Simulation summary

At the DD-PBE0 on HSE06 geometries level, the Ta(Hf) defect in HfZrO₄ in Pc (polar orthorhombic phase, Hf and Zr in alternate (001) planes, charge -1, spin 1, about C1 symmetry, nucleus: Zr with 7 O at 2.05 to 2.33 Å, 3.36 Å from the atom with the most spin) (remark: not checked against measurements) shows a ⁹¹Zr quadrupole coupling constant C_Q of 18.9 MHz.
At the r2SCAN on HSE06 geometries level, the Hf(Zr)–N(O) complex in monoclinic ZrO₂ (charge 0, spin 1/2, on the O site with 3 Zr at a mean 2.09 Å, about C1 symmetry, nucleus: Zr with 6 O at 2.07 to 2.28 Å and 1 N at 2.12 Å, 2.12 Å from the atom with the most spin) (remark: this charge is never the stable one) shows a ⁹¹Zr quadrupole coupling constant C_Q of -22.0 MHz and a Voronoi atomic spin population ρ of 0.002 electrons.